crystal & symmetry & case & theory & remark & result \\
\hline
rutile O2Ti & - & Co replacing Ti (CoTi), charge +1, spin 1, about C1 symmetry, nucleus: O with 3 Ti at 1.93 to 1.98 Å, 2.81 Å from the atom with the most spin & HSE06 & this charge is never the stable one & isotropic ¹⁷O hyperfine constant A_iso -1.83 MHz; A_dip(¹⁷O) (A∥ = A_iso + 2A_dip) -1.67 MHz; ¹⁷O CQ 1.89 MHz; asymmetry parameter η 0.62; Voronoi spin population of the atom 0.017 electrons; s-orbital spin population in the atom's PAW sphere 0.001 electrons \\
amorphous Sc2O3 & - & one N2 molecule, at one cell's lowest site, centred 1.29 Å from the nearest atom of the undisturbed glass, closest contact N to Sc 2.36 Å & r2SCAN+rVV10 & not checked against measurements; a learned potential made the glass; bonds of the glass change; for the intact gas, which may also react with the glass & binding energy of the dissolved species in the host (free gas as zero, negative if bound) 1.80 eV; ZPE term in the dissolution energy 0.08 eV \\
InAs(110) surface without adsorbates & - & reaction N2H4 → NHNH2* + H* (dissociative adsorption), 1.57 nm² simulation cell & ωB97M-V//r2SCAN+rVV10 & not checked against measurements & adsorption energy before reaction (negative if bound) -1.24 eV; ΔE_rxn from the separated reactants to the product 0.63 eV; reaction energy ΔE, separated reactants → product, at the most favorable site found -0.29 eV \\
the reaction AlH(CH3)2Cl* → AlH(CH3)2* + Cl* on Al/Cu-terminated θ-CuAl2(101) & - & - & r2SCAN+rVV10//rev-vdW-DF2 & this method puts whole depositions too far uphill; a bond is so stretched that an adsorbate may be little more than its pieces & ΔE_rxn (species adsorbed separately) 0.05 eV \\
Al(CH3CH(CH2)CH3)3F adsorbed on Al/Ru-terminated RuAl(110) & - & - & rev-vdW-DF2 & - & Bader charge on the adsorbate (net) -0.77 e; adsorption-induced work function change at a coverage of one adsorbate per 1.77 nm² -0.28 eV; highest harmonic vibrational frequency of the adsorbate 3014 cm-1 \\
the reaction Ta(CH3)3Cl2* + H* → Ta(CH3)2Cl2* + CH4* on Si-terminated TaSi2(10-12) precovered with 13.8 H per nm² & - & 1.53 nm² cell & r2SCAN+rVV10//rev-vdW-DF2 & the same calculation in rev-vdW-DF2 missed its lab check on clean surfaces' barriers; the surface itself rearranges; the layer rearranges into a higher form than its reference, and a lower one may exist; it binds differently on the clean surface & ΔΔE_TS (covered − clean, each vs. gas phase) 1.21 eV \\
alpha-cristobalite SiO2 (101) surface carrying 4.9 × 10¹⁴ single silanols/cm² & - & band of the O-H stretch of weakly hydrogen-bonded OH bonded to Si (the lower in wavenumber of 2 such; one mode per cell) at the reacting site after the step O-SiMe3* + MoO2Cl2 → O-MoO2Cl* + SiMe3Cl (earlier: SiMe3(NMe2) binds at O-H and loses NMe2 as HNMe2), slab model with a cell area of 1.6 nm² & rev-vdW-DF2 & not checked against measurements; the product may have lower forms & IR intensity per cell with the field normal to the surface 2.6 km/mol \\
bare Cu(110) & - & C atom (in C2H5; bonded to 3 H and C) of the adsorbed product of the step ZnEt2 → ZnEt* + Et*, coverage 0.93 per nm² & PBEsol ΔSCF on r2SCAN+rVV10 geometries & its lab check passed, but had no case like this; the product may have lower forms & binding energy of the C 1s photoemission line (zero at the Fermi level, calibrated using one measured line) 284.14 eV \\
breakup of surface-bound HCOOH into adsorbed HCO and OH fragments on the (111) face of iridium already carrying 2.9 CH2CHCH2 per square nanometer & - & periodic surface cell of 1.03 square nanometres & harmonic transition-state theory on optB88-vdW//rev-vdW-DF2 & the same calculation in rev-vdW-DF2 missed its lab check on clean surfaces' barriers & base-10 logarithm of the forward reaction rate constant in s⁻¹ at 200 °C 7.5; base-10 logarithm of the forward reaction rate constant in s⁻¹ at 300 °C 8.2; base-10 logarithm of the forward reaction rate constant in s⁻¹ at 400 °C 8.7; log10 of the reverse rate constant in s⁻¹ at 300 °C, per site at unit coverages 8.9 \\
a-InGaZnO (In:Ga:Zn = 5:1:6) & - & O atom (bonded to 1 In and 3 Zn; 3.49 Å from the defect) (the higher in coupling of 2 such) at an O vacancy with one H 3.7 Å away (charge -1; as H on metal; the missing O was bonded to 2 In and 2 Zn; the metals nearest to the vacant site are Zn at 1.8 Å, In at 2.0 Å, Zn at 2.3 Å, In at 2.7 Å and In at 3.4 Å) & LAK on r2SCAN geometries & such values missed their lab check; a learned potential made the glass; it may ionize in a larger cell; metals trap two of the electrons, and in HSE06 such forms are almost never as stable as charge +1 & ¹⁷O quadrupole coupling constant (C_Q) 2.62 MHz \\
conversion of surface-bound cyclo[C(O)CCH2CHCHCHCHCH] to cyclo[C(O)CCH2CHCHCCHCH] by O adatoms, with OH* as co-product, on Rh(100) & - & - & harmonic transition-state theory on optB88-vdW//rev-vdW-DF2 & the same calculation in rev-vdW-DF2 missed its lab check on barriers; a lower path, on which other bonds change too, may exist & log10 of the site-normalized forward rate constant in s⁻¹ at unit coverages, 200 °C -0.6; log10 of the site-normalized forward rate constant in s⁻¹ at unit coverages, 300 °C 1.7; log10 of the site-normalized forward rate constant in s⁻¹ at unit coverages, 400 °C 3.3; log10 of the reverse rate constant in s⁻¹ at 300 °C, per site at unit coverages 0.0 \\
MgCp2 adsorbed on hydroxylated bixbyite In2O3(111), with 3.4 bridging OH per nm² & - & coverage 0.56 per nm², intact & r2SCAN+rVV10 & partly dissociated, with a bond stretched by over 18%; a bond of the surface opens & adsorption-induced deformation energy of the surface 1.12 eV; adsorbate distortion energy 1.68 eV; interaction energy (E_int) of the distorted fragments, adsorbate and surface -4.27 eV; Ec^nl contribution to E_ads -0.55 eV \\
3C-SiC & F-43m & Sn on C's site, charge +2, 2 unpaired electrons, no free-carrier scattering, 1e20 defects/cm³ & r2SCAN + T-matrix and Boltzmann transport & this method missed its lab check on dopants that give free carriers; leaves out scattering by the defect's spin or reorientation; rough, as its electronic state depends on the k-points & ⟨τph-def⁻¹⟩ at 2 THz (mass difference only) 1.2 ns⁻¹; ⟨τph-def⁻¹⟩ at 3 THz (mass difference only) 10 ns⁻¹; ⟨τph-def⁻¹⟩ at 4 THz (mass difference only) 79 ns⁻¹; ⟨τph-def⁻¹⟩ at 6 THz (mass difference only) 300 ns⁻¹; ⟨τph-def⁻¹⟩ at 8 THz (mass difference only) 83 ns⁻¹; ⟨τph-def⁻¹⟩ at 12 THz (mass difference only) 73 ns⁻¹ \\
bare Al(111) substrate & - & ordered monolayer of the carboxylic acid C5H10O2 (R-COOH → RCOO* + ½ H2, R = butyl), surface density 3.63 molecules per nm², 1 in each cell & optB88-vdW on rev-vdW-DF2 geometries & not checked against measurements; noisy by about 0.05 eV & substrate work function before coating 4.23 eV \\
(110) face of tungsten with 0.5 monolayer of atomic oxygen in a (2×1) superstructure on threefold-coordinated hollow sites & - & reaction H2O → OH* + H* (dissociative adsorption), 1.13 nm² simulation cell & transition-state theory on rev-vdW-DF2//r2SCAN+rVV10 & r2SCAN+rVV10 missed its lab check on barriers & log10 of the gas-surface reaction rate in s⁻¹ per free site at a reactant gas pressure of 1 Torr and 300 °C 4.9; log10 of the gas-surface reaction rate in s⁻¹ per free site at a reactant gas pressure of 1 Torr and 400 °C 4.5; lg(k/s⁻¹), adsorbed state → TS, at 100 °C 9.1; lg(k/s⁻¹), adsorbed state → TS, at 200 °C 9.8; lg(k/s⁻¹), adsorbed state → TS, at 300 °C 10.3; lg(k/s⁻¹), adsorbed state → TS, at 400 °C 10.6 \\
the aqueous equilibrium [Pt(C3H4N2)(H2O)3]²⁺ ⇌ [Pt(C3H4N2)(OH)(H2O)2]⁺ + H⁺ & - & ligand, in any protonation state: pyrazole & r2SCAN-D4/SMD//B3LYP-D4 with no outer waters and a literature proton hydration energy & the same calculation in ωB97M-V/SMD missed its lab check; the method's mean absolute error on like measurements is 4.0 log units & pK_a at 25 °C -2.9 \\
HfO4Zr & Pc, #7 & Sr replacing Hf paired with N replacing O (SrHf–NO), polar o-phase, alternating Hf/Zr (001) layers, q = +1, 3-coordinate O site, defect point group C1 & r2SCAN & - & average distance between the defect N atom and 2 neighboring O atoms 1.466 angstrom; net spin magnetic moment 0 μ_B \\
the reaction SiF4* → SiF3* + F* on Co/Si-terminated CoSi2(110) & - & - & r2SCAN+rVV10//rev-vdW-DF2 & the same calculation in rev-vdW-DF2 missed its lab check & activation energy (Ea) relative to the adsorbed reactant state 0.86 eV; Ea,app (from the gas-phase reactant) 0.55 eV \\
amorphous oxide of Ga and Zn in the atomic ratio 5:1 & - & O atom (bonded to 3 Ga; 2.62 Å from the defect) at an O vacancy (charge +2; the missing O was bonded to 3 Ga; nearest metals Ga at 2.3 Å, Ga at 2.3 Å, Ga at 2.9 Å, Ga at 3.0 Å and Zn at 3.3 Å) & HSE06 on r2SCAN geometries & such values missed their lab check; a learned potential made the glass; includes a lasting rearrangement of the glass & ¹⁷O quadrupole coupling constant (C_Q) 5.60 MHz \\
β-ZrF4(-111) surface & - & reaction Zr* + 4 F* + 2 Ga(NMe2)3(g) → Zr vacancy + ZrF2(NMe2)2(g) + 2 GaF(NMe2)2(g) at a top Zr atom (originally bonded to 6 F), in-plane supercell area: 1.80 nm2 & r2SCAN+rVV10 & this method missed its lab check on which materials etch & energy of the overall reaction per atom removed 3.59 eV \\
InN & - & Ag replacing In (AgIn) & r2SCAN & - & Bader charge of the Ag atom in charge state +2 0.58 e; Bader charge of the Ag atom in charge state +1 0.78 e \\
OZn & - & vacancy on the O sublattice paired with In replacing Zn (VO–InZn), N↑ − N↓ equivalent to 1 μB at q = +2 and 0 μB at q = +1 & HISS + one-dimensional multiphonon theory with HSE06 coupling & one charge is never the lowest (negative U); the pair isn't bound at some charges; other routes probably dominate; such values missed their lab check badly, and real capture can be far faster & direct MPE electron capture cross section at 300 K (initial charge +2) 1.3e-17 cm² \\
amorphous In-Ga-Zn oxide (In:Ga:Zn = 1:3:6) & - & O atom (bonded to 1 Ga and 2 Zn; 3.81 Å from the defect) at an O vacancy holding one H (charge +1; as H on metal; the missing O was bonded to 2 Ga and 2 Zn; nearest metals Zn at 1.8 Å, Ga at 1.9 Å, Ga at 2.4 Å, Zn at 2.4 Å and Ga at 3.5 Å) & LAK on r2SCAN geometries & such values missed their lab check; a learned potential made the glass & ¹⁷O quadrupole coupling constant (C_Q) 4.19 MHz \\
α-quartz GeO2 & - & N replacing O paired with Al replacing Ge (NO–AlGe), charge 0, spin 1, about C1 symmetry, nucleus: N with 1 Ge at 1.88 Å and 1 Al at 1.97 Å, part of the defect and with the most spin & PBEsol on HSE06 geometries & - & ¹⁴N Fermi contact hyperfine constant 18.5 MHz; nitrogen-14 anisotropic hyperfine parameter (A∥ − a)/2 -20.1 MHz; ¹⁴N quadrupole coupling constant e²qQ/h -3.55 MHz; Voronoi spin population of the atom 1.701 electrons \\
beta-Ga2O3 & C2/m, #12 & Zn replacing Ga paired with Sn replacing Ga (ZnGa–SnGa), charge 0, on the Ga site with 6 O at 1.94 to 2.07 Å, atom: Zn with 6 O at 1.99 to 2.27 Å, part of the defect & r2SCAN & - & ground-state partial charge on zinc from Bader analysis 1.39 e \\
boron in place of an tungsten atom in amorphous Ta40W35Si25 & - & mean across local environments, one per site & r2SCAN & not checked against measurements; a learned potential made the glass; some hops don't start from their lowest state; only 2 sites gave a value; sites were chosen for an easy hop of the host's atom & vacancy-mediated migration barrier into an adjacent W vacancy 1.02 eV \\
Si & - & Zn on a lattice site paired with Te on a lattice site (ZnSi–TeSi), charge 0, atom: Zn with 3 Si at 2.32 Å and 1 Te at 2.67 Å, part of the defect & r2SCAN ΔSCF & such values missed their lab check, which had only other elements; one k-point can split like atoms by about 0.3 eV & Zn 2p XPS chemical shift vs. Zn on the Si site (q = -2) 1.03 eV; Zn 2p initial-state CLS vs. Zn_Si (q = -2) 0.79 eV; Zn 2p XPS shift due to final-state effects (referenced to zinc substituting for silicon in the -2 charge state) 0.24 eV \\
clean (001) surface of Si0.5Ge0.5, 2×1-reconstructed & - & band of the rock of SiH2 bonded to C and Si (mixed with the motion of the slab's own bonds; Si-Si stretch of SiH2 bonded to C and Si; one mode per cell) at the reacting site after the step SiH3CH3(g) → SiH2CH3* + H* (at the two atoms of one dimer (bare Si and bare Si)), slab model with a cell area of 2.5 nm² & r2SCAN+rVV10 & the product may have lower forms & harm. freq. 454 cm-1 \\
Y-substituted cubic SrTiO3 (Pm-3m) ([Y] = 2.1×10²¹ cm⁻³, 12.5% of Sr sites) & - & neutral dopants in a periodic supercell, undoped r2SCAN lattice parameters, without SOC & HSE06 on r2SCAN geometries & not checked against measurements; forms that distort the whole host were lower & height of the Fermi level above the conduction band bottom for rigid-band doping of the pure crystal to the same free-electron density 0.242 eV; DOS(EF) of the pristine host under equivalent rigid-band electron doping 1.5e+22 per eV per cm³ \\
H-terminated AlN(0001) apart from the reaction site & - & reaction OH* + H* → O* + H2(g) (elimination from an adsorbed fragment; the group's H leaves with the other site's H, and its O atom bonds to that site) at two neighbouring top atoms (Al-OH and Al-H), H-covered to 0.75 monolayer, 1.00 nm² periodic surface cell & ωB97M-V//r2SCAN+rVV10 & not checked against measurements; the surface rearranged as it relaxed & energy required to desorb the gaseous product 0.18 eV \\
one Cd atom on substrate-free monolayer 1H-MoTe2 with one vacant Mo site & - & at the first-order saddle point of the penetration path & r2SCAN+rVV10 & - & normal distance to the central plane of the 2D layer 3.57 angstrom; Bader charge on the Cd atom 0.33 e; Hirshfeld spin moment of Cd 0.00 μ_B; total spin magnetic moment 2 μ_B; nearest-neighbor Cd–Te distance 2.82 angstrom; energy cost of deforming the sheet 0.66 eV \\
Ca-Ti co-doped wurtzite AlN with 8.33% Ca and 8.33% Ti on the cation sites & - & (0001) film biaxially strained by +1%, one Al40Ca4Ti4N48 SQS, P reversal in 48 f.u., lowest path found, path unconstrained & r2SCAN & not checked against measurements & ΔEsw (switching barrier) 66.8 meV per formula unit \\